Computed values

| crystal | case | theory | remark | ionisation constant pKa at 25 °C |
|---|---|---|---|---|
| the aqueous equilibrium [Cu(C2O4)(H2O)]⁻ ⇌ [Cu(C2O4)(OH)]²⁻ + H⁺ | ligand, in any protonation state: oxalate | ωB97M-V/SMD//B3LYP-D4 with 12 explicit outer waters plus a DLPNO-CCSD(T) correction found without them | the same calculation in ωB97M-V/SMD missed its lab check; the method's mean absolute error on like measurements is 1.9 log units | 8.7 |